Calculated properties

Formula; Symmetry; Functional; Computed monolayer bandgap Eg [eV]
WMoTe4 (tungsten molybdenum telluride); Cmm2; HSE06 hybrid DFT; 1.48